We ran RPBE//r2SCAN+rVV10 on the reaction Co(CO)3(NO) → Co(CO)2(NO)* + CO (neutral ligand's displacement) on hydroxylated m-HfO2(-111) with 2.3 terminal and 2.3 bridging OH groups per nm² (1.31 nm² supercell) (remark: not checked against measurements; a more strongly bound state lies off this path) and found that its adsorption energy before reaction (negative if bound) is 0.50 eV.